DFT results

When the reaction O-H* + MoOF4 → O-MoOF3* + HF on Cu₂O(100) with 5.6 bridging OH per 100 Å² (model for the native oxide on copper) (1.43 nm² cell) is calculated with HSE06-D3(BJ)//r²SCAN+rVV10 (remark: r2SCAN+rVV10 missed its lab check on barriers; a lower path may exist; its electronic state is in doubt), the transition-state energy relative to the separated reactants is -0.86 eV. When the gas-phase reaction SiF(CH3)3 → SiF(CH2)(CH3) + CH4 is calculated with optB88-vdW//PBE0-D3(BJ) (remark: not checked against measurements), the ΔH_298K of reaction is 221.1 kJ/mol. We ran transition-state theory on optB88-vdW//r²SCAN+rVV10 on the reaction AlCl3 → AlCl2* + Cl* on clean (0001) surface of ruthenium (1.01 nm² cell, gas at 10 Pa) (remark: r2SCAN+rVV10 missed its lab check on sticking probabilities) and found that its Arrhenius Ea of the reaction from the adsorbed state at 250 °C is 0.05 eV, its log10 of the rate constant from the adsorbed state in s⁻¹ at 250 °C is 12.0, its log10(k_rev/s⁻¹) at 250 °C is 10.2 and its log10 of the forward rate per site in s⁻¹ at 250 °C, ignoring the reverse reaction is 4.3. We ran HSE06 on r²SCAN geometries on a Ga atom (bonded to 5 O at 1.83 to 2.13 Å) in amorphous In-Ga-Zn-O (In:Ga:Zn = 4:1:1) (defect-free, quenched sample 2) (remark: such values missed their lab check; a learned potential made the glass) and found that its ⁷¹Ga C_Q is -26.1 MHz. We ran r2SCAN on Mgᵢ migration in zircon-type ZrSiO₄ (path: the lowest for long-range travel along one line, charge +2) (remark: not checked against measurements) and found that its activation energy for migration under hydrostatic strain, volume change -1.5% is 0.355 eV, its activation energy for migration under hydrostatic strain, volume change +1.5% is 0.294 eV, its Em at -2% biaxial (001) in-plane strain is 0.437 eV, its Em at +2% biaxial (001) in-plane strain is 0.222 eV, its diffusion barrier for the most favourable orientation under uniaxial [100] loading, strain -1% is 0.392 eV and its diffusion barrier for the most favourable orientation under uniaxial [100] loading, strain +1% is 0.340 eV. When wurtzite-type GaN with scandium substituted on 25% of the cation sites ((0001) film at +2% biaxial strain, one quasi-random Ga36Sc12N48 cell, uniform polarization reversal through the layered hexagonal structure) is calculated with r2SCAN (remark: not checked against measurements), the energy barrier to polarisation reversal, ΔEb is 288.3 meV per formula unit and the energy of the switched state relative to the initial state, with the dopant sites unchanged is 2.5 meV per formula unit. When the W(110)-mediated dissociation AlH(N(CH₃)₃)_ad → Al(N(CH₃)₃)_ad + H_ad is calculated with RPBE//rev-vdW-DF2, the ETS − EIS, with the adsorbed reactant as initial state is 0.12 eV. When an O interstitial (Oᵢ) in gallium nitride (in its lowest form at each charge) is calculated with HSE06 (remark: the same atoms are lower as another defect; not checked against measurements), the lowest principal value of the defect elastic dipole, q = +1, Fermi energy at the valence-band maximum (expansion positive) is 11.7 eV, the intermediate principal value of the elastic dipole tensor (positive = expansive) for charge state +1, Fermi level at the VBM is 12.9 eV and the most positive principal value of the elastic dipole tensor for charge state +1, Fermi level pinned at the VBM (positive for an expansive defect) is 21.5 eV. We ran LAK + Boltzmann transport with a constant relaxation time on LaGa2 (P6/mmm) (r2SCAN structure) (remark: the same calculation in r2SCAN missed its lab check on Hall coefficients for a constant mean free path; the lattice has imaginary phonons at 295 K in one or more functionals; a component's sign depends on the scattering that is assumed) and found that its low-field ordinary Hall constant at 295 K for a field applied along the a direction (positive if hole-like) is 3.01 ×10⁻¹⁰ m³/C, its normal Hall coefficient at 295 K in a weak magnetic field parallel to c (negative for n-type conduction) is 2.74 ×10⁻¹⁰ m³/C and its orientationally averaged weak-field ordinary Hall coefficient at 295 K is 2.92 ×10⁻¹⁰ m³/C. When a Ga atom (bonded to 4 O; 3.49 Å from the defect) at interstitial H (charge -1; as H on metal; nearest metals Ga at 1.5 Å, In at 3.0 Å, Ga at 3.2 Å, Ga at 3.4 Å and Ga at 3.5 Å) in low-density a-InGaZnO₄ model with ρ = 4.75 g·cm⁻³ is calculated with HSE06 on r²SCAN geometries (remark: such values missed their lab check; a learned potential made the glass; usually not the lowest form at this charge), the ⁷¹Ga C_Q is 8.5 MHz. We ran optB86b-vdW on r²SCAN geometries on Al in solid solution in Nb₄N₃ (I4/mmm, no. 139) (rich limits set by the pure elements or spontaneous vacancies, ignoring other compounds) (remark: the same calculation in r2SCAN missed its lab check) and found that its activation energy for Nb-vacancy-mediated diffusion at equilibrium under Nb-rich conditions, referenced to the most stable site is 5.23 eV and its Q (V_Nb mechanism, equilibrium, N-rich, from the most stable site) is 3.22 eV. We ran ωB97M-V//ωB97X-D3(BJ) on the gas-phase dissociation i-C3F7I → CF3CICF3 + F (parent molecule: heptafluoro-2-iodopropane) (remark: not checked against measurements) and found that its BDE(0 K) is 4.45 eV. When cubic Hf3N4 (I-43d) is calculated with rev-vdW-DF2, the shortest Hf-Hf interatomic distance is 3.133 Å, the minimum Hf-N distance is 2.212 Å and the shortest N-N interatomic distance is 2.602 Å. When gaseous Et2S2 (name: diethyl disulfide) is calculated with r²SCAN-D4//ωB97X-D3(BJ) (remark: not checked against measurements), the vertical photodetachment energy of the anion is 1.88 eV. We ran PBEsol ΔSCF on r²SCAN+rVV10 geometries on an S atom (bonded to H and C, and to Si of the surface) of intact adsorbed EtSH on clean Si(100)-p(2×2) surface with asymmetric dimers (coverage 0.85 per nm²) (remark: its lab check passed, but had no case like this; at best metastable, as a reacted form is lower) and found that its BE(S 2p3/2) relative to E_vac of the surface prior to adsorption (single-line experimental calibration) is 169.12 eV. We ran r²SCAN on r²SCAN+rVV10 geometries on a C atom (in C5HF6O2; bonded to 3 F and C; one of 2 alike) of reacted hexafluoroacetylacetone (enol) (split into C5HF6O2 (on Al) and H (on O)) on bare (0001) surface of α-Al₂O₃ (coverage 0.73 per nm²) (remark: other products may be lower) and found that its Bader atomic charge q(C) in the electronic ground state is 1.88 e. We ran r²SCAN+rVV10 on the reaction aniline → NHPh* + H* (by N-H scission, opening one of the surface's Si-O bonds) on OCH₃-covered SiO₂(101) in the α-cristobalite phase with an areal density of 4.9 OCH₃/nm² (1.63 nm² cell) and found that its H–O separation at the saddle point for the bond that forms is 1.38 Å, its N–Si separation at the saddle point for the bond that forms is 1.85 Å, its dTS(N–H) of the bond cleaved in the reaction is 1.13 Å, its dTS(O–Si) of the bond cleaved in the reaction is 2.35 Å and its lower bound on the saddle-point imaginary frequency is 328 cm^-1. We ran PBEsol on r²SCAN geometries on Co at the Si position (Co_Si) in titanium silicon carbide (P6₃/mmc, no. 194) and found that its Co magnetic moment is 0.0 μ_B. When the gas-phase dissociative ionization e⁻ + SiMe2I2 → SiMe2I + I⁺ + 2 e⁻ is calculated with ωB97M-V//ωB97X-D3(BJ) (remark: not checked against measurements), the 0 K thermochemical threshold energy is 13.62 eV. We ran B2GP-PLYP-D3(BJ)//ωB97X-D3(BJ) on the gas-phase dissociative ionization e⁻ + InMe2(NMe2) → InMe2 + NMe2⁺ + 2 e⁻ (remark: not checked against measurements; a ground state's spin is unsure; the ion is taken intact, though it has a lower isomer) and found that its 0 K thermochemical threshold energy is 11.53 eV. We ran LC-ωPBE-D3(BJ)/SMD//B3LYP-D4 on the aqueous cleavage of the Si-O bond of Si(OH)-O at a corner of the cage Si4O6, whose other corners bear H (a cluster model of SiO2) by HF with H3O⁺ (3 further explicit waters, etchant at 1 mol/L, its parts already together, associative path) (remark: this method missed its lab check; the change with temperature is unreliable) and found that its log10 of the pseudo-first-order Eyring rate constant per bond in s⁻¹ at 80 °C and 1 mol/L preassociated etchant is 3.7. When interstitial O in the subsurface of Al-terminated θ-CuAl₂(001) (1.4 O atoms/nm², most stable site 2.15 to 5 Å deep) is calculated with rev-vdW-DF2 (remark: this method missed its lab check on pure metals), the reaction energy for H₂O(g) → O(absorbed) + H₂(g) (negative if exothermic) is -1.42 eV and the energy relative to adsorbed O is 0.69 eV. When an O atom (bonded to 1 Ti at 1.90 Å and 2 Hf at 2.02 to 2.04 Å; 1.8 Å into the monoclinic HfO2(001) from the electrode's outer plane) in a stack of monoclinic-phase HfO₂(001) capacitor with Ti₃AlC(001) electrodes is calculated with LAK ΔSCF on r²SCAN geometries (remark: atoms' shifts narrowly missed their lab check; one small model of the interface; the stack's own moments are left out; the oxide's binding energies are probably too high), the O 1s core-level binding energy referenced to EF and calibrated against one experimental peak is 530.94 eV. When the reaction Si-N + H2O → Si-OH + H-N of one molecule with one Si-N bond in amorphous Si2N2O (at one 1.75 Å bond picked as typical, with the attacked Si bonded to 4 N, and the leaving N to 3 Si at angles of 90° and 151° to the bond) is calculated with transition-state theory on r²SCAN+rVV10 (remark: not checked against measurements; a learned potential made the glass; other bonds change too; includes the molecule's move from another atom, where it may react more easily; no tunnelling or back reaction), the log₁₀ A (pre-exponential factor A in s⁻¹, with zero-point correction, 25 °C) is 13.6, the log₁₀ k (k in s⁻¹, from the reactant complex, 400 °C) is -4.3, the log₁₀ A (pre-exponential factor A in s⁻¹, with zero-point correction, 400 °C) is 13.2, the log₁₀ k (k in s⁻¹, from the reactant complex, 900 °C) is 3.0 and the log₁₀ A (pre-exponential factor A in s⁻¹, with zero-point correction, 900 °C) is 13.1. When a C atom (in C6H18HfN3; bonded to 3 H and N; one of 6 alike) of the adsorbed product of the step O-H* + Hf(NMe2)4 → O-Hf(NMe2)3* + HNMe2 on hydroxylated cubic bixbyite In₂O₃(111) (3.4 bridging OH/nm²) (coverage 0.56 per nm²) is calculated with r²SCAN ΔSCF on r²SCAN+rVV10 geometries (remark: not checked against measurements; the product may have lower forms), the C 1s ΔBE (ref.: C bound to 3 H and 1 N in gaseous Hf[N(CH3)2]4) is -1.42 eV, the initial-state C 1s binding energy shift (vs. C bound to 3 H and N in gaseous TDMAH) is -0.52 eV and the ΔBE_final-state(C 1s) vs. C bonded to 3 H and N in Hf(NMe2)4(g) is -0.90 eV. We ran r²SCAN+rVV10 on a short-circuited Mo(110)/ZrO₂(001)/Mo(110) capacitor with a polar Pca2_1 film (4 cation planes thick, bcc Mo strained to fit the film, abrupt single-domain model, polarization counted from cubic fluorite, polarity named as it started, at the interface that the polarization points toward) (remark: not checked against measurements; the film didn't stay uniform, so its phase and any polarization are only the starting ones; the film reconstructed here) and found that its number of contacts per unit area between film O and electrode Mo atoms is 11.3 per nm², its shortest O(film)–Mo(electrode) distance is 2.11 Å, its mean separation of film O and electrode Mo atoms in contact across the interface is 2.18 Å, its number of contacts per unit area between film Zr and electrode Mo atoms is 26.3 per nm², its shortest Zr(film)–Mo(electrode) distance is 2.78 Å and its mean separation of film Zr and electrode Mo atoms in contact across the interface is 3.23 Å. When HF₂⁻-induced Si–Si cleavage of SiHF₂-SiH₃ in water (cluster model for Si) (3 further explicit waters, etchant at 1 mol/L, associative path) is calculated with PBE0-D3(BJ)/SMD//B3LYP-D4 (remark: this method missed its lab check), the free energy of the third intermediate, with the bond cleaved and a new group attached to the centre, with respect to the isolated reactants at 25 °C is 30.1 kJ/mol and the relative free energy of the product complex (PC) at 25 °C, with the sum of the isolated reactants set to zero is -119.0 kJ/mol. We ran RPBE on rescaled r²SCAN geometries on a freestanding 1.24 nm (111) film of copper (Fm3̄m, no. 225) (6 atomic layers, with 9 H atoms/nm² adsorbed in an ordered layer on the top face) (remark: not checked against measurements) and found that its [E(slab + n H) − E(slab) − (n/2) E(H₂)]/n without ZPE is -0.04 eV. We ran r2SCAN on a freestanding 0.81 nm (111) film of rhodium silicide (P2₁3, no. 198) (12 atomic layers, unlike faces with the top one Rh-terminated and cut 0.81 Å above the next Si layer) (remark: this method missed its lab check on elements' work functions) and found that its electron work function W, mean of the top and bottom sides is 4.88 eV. We ran PBEsol on wurtzite-type AlN with yttrium substituted on 33.3% of the cation sites ((0001) film at -3% biaxial strain, one quasi-random Al32Y16N48 cell) (remark: not checked against measurements) and found that its ε11^S (static, ⊥ c) is 11.05 and its ε∥(0) for E ∥ c at fixed strain is 12.87. We ran r²SCAN-D4//ωB97X-D3(BJ) on the gas-phase ion-pair formation e⁻ + Nb(NtBu)Cl2 → NbCl2⁻ + NtBu⁺ (rearranged) + e⁻ (remark: not checked against measurements; a ground state's spin is unsure) and found that its 0 K thermochemical threshold energy is 10.26 eV. We ran ωB97X-D3(BJ) on gaseous Zr(OtBu) (name: (tert-butoxo)zirconium) and found that its ZPE correction is 3.432 eV.